Within r²SCAN+U+rVV10, MnGa2Cl8 (Pc) is found to have a main component Vzz of the EFG tensor at Mn of -0.91 ×10²¹ V/m², an EFG asymmetry parameter η at the Mn site of 0.14, a Mn quadrupolar coupling magnitude of 7.26 MHz and a highest zero-field quadrupole resonance frequency of the Mn nuclei of 2.17 MHz. Within r2SCAN, potassium beryllium phosphate (Pna21, orthorhombic) is found to have a main component Vzz of the EFG tensor at K of 2.01 ×10²¹ V/m², an EFG asymmetry parameter η at the K site of 0.71, a K quadrupolar coupling magnitude of 2.94 MHz, a highest zero-field quadrupole resonance frequency of the K nuclei of 1.59 MHz, a main component Vzz of the EFG tensor at Be of 0.093 ×10²¹ V/m² and an EFG asymmetry parameter η at the Be site of 0.38. KNaNpCl6 (P-31c) was studied in r²SCAN+U, where its main component Vzz of the EFG tensor at K equals -0.144 ×10²¹ V/m², its EFG asymmetry parameter η at the K site equals 0.00, its K quadrupolar coupling magnitude equals 0.211 MHz, its highest zero-field quadrupole resonance frequency of the K nuclei equals 0.105 MHz, its main component Vzz of the EFG tensor at Na equals 0.133 ×10²¹ V/m² and its EFG asymmetry parameter η at the Na site equals 0.00. Within r2SCAN, Na2CaCeF8 (I-4m2) is found to have a main component Vzz of the EFG tensor at Ca of -0.33 ×10²¹ V/m², an EFG asymmetry parameter η at the Ca site of 0.00, a Ca quadrupolar coupling magnitude of 0.326 MHz, a highest zero-field quadrupole resonance frequency of the Ca nuclei of 0.070 MHz, a main component Vzz of the EFG tensor at Ce of -1.38 ×10²¹ V/m² and an EFG asymmetry parameter η at the Ce site of 0.00. RbTl3Mn2Cl9 (P-3m1) was studied in r²SCAN+U+rVV10, where its main component Vzz of the EFG tensor at Rb equals -5.99 ×10²¹ V/m², its EFG asymmetry parameter η at the Rb site equals 0.00, its Rb quadrupolar coupling magnitude equals 19.3 MHz, its highest zero-field quadrupole resonance frequency of the Rb nuclei equals 9.67 MHz, its main component Vzz of the EFG tensor at Mn equals 1.32 ×10²¹ V/m² and its EFG asymmetry parameter η at the Mn site equals 0.00. Within r2SCAN, Mg4AgZn (I422) is found to have a main component Vzz of the EFG tensor at Zn of -3.59 ×10²¹ V/m², an EFG asymmetry parameter η at the Zn site of 0.00, a Zn quadrupolar coupling magnitude of 10.6 MHz and a highest zero-field quadrupole resonance frequency of the Zn nuclei of 3.18 MHz. MgAl2B28 (Cm, monoclinic) was studied in r2SCAN, where its main component Vzz of the EFG tensor at Mg equals 2.01 ×10²¹ V/m², its EFG asymmetry parameter η at the Mg site equals 0.48, its Mg quadrupolar coupling magnitude equals 9.66 MHz and its highest zero-field quadrupole resonance frequency of the Mg nuclei equals 2.78 MHz. Th2Al7 (Pbam, orthorhombic) was studied in r2SCAN, where its main component Vzz of the EFG tensor at Th equals 6.06 ×10²¹ V/m², its EFG asymmetry parameter η at the Th site equals 0.45, its Th quadrupolar coupling magnitude equals 455 MHz and its highest zero-field quadrupole resonance frequency of the Th nuclei equals 132 MHz. Within r2SCAN, ZrCu8In3 (P3m1, trigonal) is found to have a main component Vzz of the EFG tensor at Zr of -4.43 ×10²¹ V/m², an EFG asymmetry parameter η at the Zr site of 0.00, a Zr quadrupolar coupling magnitude of 18.9 MHz and a highest zero-field quadrupole resonance frequency of the Zr nuclei of 5.66 MHz. Within r2SCAN, CaZn5 (Pnma, orthorhombic) is found to have a main component Vzz of the EFG tensor at Ca of 2.09 ×10²¹ V/m², an EFG asymmetry parameter η at the Ca site of 0.07, a Ca quadrupolar coupling magnitude of 2.06 MHz and a highest zero-field quadrupole resonance frequency of the Ca nuclei of 0.442 MHz. Within r²SCAN+rVV10, Ag3Ru(NH3)6(CN)6·2H2O (P-1, triclinic) is found to have a main component Vzz of the EFG tensor at Ru of 20.3 ×10²¹ V/m², an EFG asymmetry parameter η at the Ru site of 0.86, a Ru quadrupolar coupling magnitude of 226 MHz, a highest zero-field quadrupole resonance frequency of the Ru nuclei of 61.1 MHz, a main component Vzz of the EFG tensor at O of -14.0 ×10²¹ V/m² and an EFG asymmetry parameter η at the O site of 0.84. Within r2SCAN, MnCuSb2 (P-3m1, trigonal) is found to have a main component Vzz of the EFG tensor at Mn of -0.90 ×10²¹ V/m², an EFG asymmetry parameter η at the Mn site of 0.00, a Mn quadrupolar coupling magnitude of 7.21 MHz, a highest zero-field quadrupole resonance frequency of the Mn nuclei of 2.16 MHz, a main component Vzz of the EFG tensor at Cu of -1.74 ×10²¹ V/m² and an EFG asymmetry parameter η at the Cu site of 0.00. BeSnAsP (Cc, monoclinic) was studied in r2SCAN, where its main component Vzz of the EFG tensor at Be equals -0.131 ×10²¹ V/m², its EFG asymmetry parameter η at the Be site equals 0.49, its Be quadrupolar coupling magnitude equals 0.167 MHz, its highest zero-field quadrupole resonance frequency of the Be nuclei equals 0.087 MHz, its main component Vzz of the EFG tensor at Sn equals 1.44 ×10²¹ V/m² and its EFG asymmetry parameter η at the Sn site equals 0.16. Within r2SCAN, LiAsF6·H2O (Imma) is found to have a main component Vzz of the EFG tensor at Li of -0.13 ×10²¹ V/m², an EFG asymmetry parameter η at the Li site of 0.07, a Li quadrupolar coupling magnitude of 0.126 MHz, a highest zero-field quadrupole resonance frequency of the Li nuclei of 0.063 MHz, a main component Vzz of the EFG tensor at H of 4.00 ×10²¹ V/m² and an EFG asymmetry parameter η at the H site of 0.11. Within r2SCAN, BaRh4Si4 (I4/m, tetragonal) is found to have a main component Vzz of the EFG tensor at Ba of 7.15 ×10²¹ V/m², an EFG asymmetry parameter η at the Ba site of 0.00, a Ba quadrupolar coupling magnitude of 40.8 MHz, a highest zero-field quadrupole resonance frequency of the Ba nuclei of 20.4 MHz, a main component Vzz of the EFG tensor at Rh of 4.33 ×10²¹ V/m² and an EFG asymmetry parameter η at the Rh site of 0.28. Rh3Zn2Ge (Cmmm) was studied in r2SCAN, where its main component Vzz of the EFG tensor at Ge equals -1.01 ×10²¹ V/m², its EFG asymmetry parameter η at the Ge site equals 0.09, its Ge quadrupolar coupling magnitude equals 4.79 MHz and its highest zero-field quadrupole resonance frequency of the Ge nuclei equals 0.798 MHz. Within r2SCAN, La3Zn3Sn2 (Cmcm) is found to have a main component Vzz of the EFG tensor at Sn of -7.40 ×10²¹ V/m² and an EFG asymmetry parameter η at the Sn site of 0.82. Ru2OF5 (P3121) was studied in r2SCAN, where its main component Vzz of the EFG tensor at Ru equals -11.3 ×10²¹ V/m², its EFG asymmetry parameter η at the Ru site equals 0.41, its Ru quadrupolar coupling magnitude equals 126 MHz, its highest zero-field quadrupole resonance frequency of the Ru nuclei equals 36.6 MHz, its main component Vzz of the EFG tensor at O equals -4.98 ×10²¹ V/m² and its EFG asymmetry parameter η at the O site equals 0.42. CaLaCuAl7 (P4mm, tetragonal) was studied in r2SCAN, where its main component Vzz of the EFG tensor at Ca equals 1.16 ×10²¹ V/m², its EFG asymmetry parameter η at the Ca site equals 0.00, its Ca quadrupolar coupling magnitude equals 1.14 MHz, its highest zero-field quadrupole resonance frequency of the Ca nuclei equals 0.245 MHz, its main component Vzz of the EFG tensor at La equals 5.81 ×10²¹ V/m² and its EFG asymmetry parameter η at the La site equals 0.00. Ti2Mo13 (P-1) was studied in r2SCAN, where its main component Vzz of the EFG tensor at Ti equals 0.48 ×10²¹ V/m², its EFG asymmetry parameter η at the Ti site equals 0.52, its Ti quadrupolar coupling magnitude equals 2.85 MHz and its highest zero-field quadrupole resonance frequency of the Ti nuclei equals 0.594 MHz. Within r²SCAN+U, Co3TiO8 (P63mc, hexagonal) is found to have a main component Vzz of the EFG tensor at Co of -19.7 ×10²¹ V/m², an EFG asymmetry parameter η at the Co site of 0.01, a Co quadrupolar coupling magnitude of 200 MHz, a highest zero-field quadrupole resonance frequency of the Co nuclei of 42.8 MHz, a main component Vzz of the EFG tensor at Ti of -2.29 ×10²¹ V/m² and an EFG asymmetry parameter η at the Ti site of 0.08. Within r²SCAN+rVV10, RbCuHfTeS2 (Cmcm, orthorhombic) is found to have a main component Vzz of the EFG tensor at Rb of -3.54 ×10²¹ V/m², an EFG asymmetry parameter η at the Rb site of 0.39, a Rb quadrupolar coupling magnitude of 11.4 MHz, a highest zero-field quadrupole resonance frequency of the Rb nuclei of 5.85 MHz, a main component Vzz of the EFG tensor at Cu of 1.80 ×10²¹ V/m² and an EFG asymmetry parameter η at the Cu site of 0.18. Ti2Fe2Zn (Immm) was studied in r2SCAN, where its main component Vzz of the EFG tensor at Ti equals -2.71 ×10²¹ V/m², its EFG asymmetry parameter η at the Ti site equals 0.39, its Ti quadrupolar coupling magnitude equals 16.2 MHz, its highest zero-field quadrupole resonance frequency of the Ti nuclei equals 3.42 MHz, its main component Vzz of the EFG tensor at Fe equals -5.24 ×10²¹ V/m² and its EFG asymmetry parameter η at the Fe site equals 0.67. BaCu4VO(PO4)4 (P4212) was studied in r²SCAN+U, where its main component Vzz of the EFG tensor at Ba equals -8.65 ×10²¹ V/m², its EFG asymmetry parameter η at the Ba site equals 0.72, its Ba quadrupolar coupling magnitude equals 49.4 MHz, its highest zero-field quadrupole resonance frequency of the Ba nuclei equals 26.7 MHz, its main component Vzz of the EFG tensor at Cu equals -11.3 ×10²¹ V/m² and its EFG asymmetry parameter η at the Cu site equals 0.04.